First-principles data

formula	case	method	remark	result
amorphous Si3N4 with 4.3 NH2 and 4.3 NH per nm²	reaction N-H* + Ru(dmpd)2 → N-Ru(dmpd)* + Hdmpd (Ru(dmpd)2 = bis(2,4-dimethylpentadienyl)ruthenium) at a full inhibitor layer of acetylacetone (enol) (bound by Hacac + NH2* → C5H7O2* + NH3; 3.4 per nm²), less one molecule per cell,, 1.16 nm² cell, gas at 10 Pa	transition-state theory on HSE06-D3(BJ)//r²SCAN+rVV10	not checked against measurements; a higher saddle may lie on the way; its edge-sharing tetrahedra may be unusually reactive; one patch of a glass that a learned potential made; the slab has a lower form; with estimated vibrations	log10 of the net rate per site in s⁻¹ at 150 °C, ignoring competing reactions -29.1; log10 of the net rate per site in s⁻¹ at 250 °C, ignoring competing reactions -23.7; log10 of the net rate per site in s⁻¹ at 350 °C, ignoring competing reactions -20.1
methylated a-SiO$_{2}$ (SiOCH model) with 2.8 Si-CH$_{3}$ and 1.4 OH per nm²	reaction O-[C3H9Si]* + TaCl5 → O-TaCl4* + [C3H9Si]Cl at a full inhibitor layer of (dimethylamino)trimethylsilane (bound by SiMe3(NMe2) + H* → SiC3H9* + C2H7N; 0.7 per nm²), 1.45 nm² periodic slab, gas held at 10 Pa	transition-state theory on r²SCAN+rVV10	not checked against measurements; one patch of a glass that a learned potential made; the slab may have a lower form; with estimated vibrations	log10 of the net rate per site in s⁻¹ at 250 °C, ignoring competing reactions -12.4; log10 of the net rate per site in s⁻¹ at 400 °C, ignoring competing reactions -9.8; log10 of the net rate per site in s⁻¹ at 550 °C, ignoring competing reactions -8.1
bare Ru(0001)	reaction AlMe3 → AlMe2* + Me* (AlMe3 = trimethylaluminium) at a full inhibitor layer of bis(dimethylamino)dimethylsilane (bound by SiMe2(NMe2)2 → SiC6H17N2* + ½ H2; 1.9 per nm²), less one molecule per cell,, 1.57 nm² cell, gas at 10 Pa	transition-state theory on r²SCAN+rVV10	not checked against measurements; an unconfirmed saddle; the product can fall back, so it assumes a further step that takes 1 s; with estimated vibrations	log10 of the net rate per site in s⁻¹ at 150 °C, ignoring competing reactions 4.4; log10 of the net rate per site in s⁻¹ at 250 °C, ignoring competing reactions 3.9; log10 of the net rate per site in s⁻¹ at 350 °C, ignoring competing reactions 3.4
bare W(110)	reaction Hf(NEtMe)4 → C12H31HfN4* + H* (by C-H scission; Hf(NEtMe)4 = tetrakis(ethylmethylamido)hafnium) at a full inhibitor layer of butanethiol (bound by BuSH → C4H9* + S* + ½ H2; 2.7 per nm²), 1.48 nm² cell, gas at 10 Pa	transition-state theory on optB88-vdW//r²SCAN+rVV10	not checked against measurements; a product has no bond to the surface, and might desorb; assumes that the H is carried off; its electronic state is in doubt; the inhibitors move aside, over an unknown barrier; with estimated vibrations	log10 of the net rate per site in s⁻¹ at 150 °C, ignoring competing reactions -2.2; log10 of the net rate per site in s⁻¹ at 250 °C, ignoring competing reactions -3.1; log10 of the net rate per site in s⁻¹ at 350 °C, ignoring competing reactions -3.8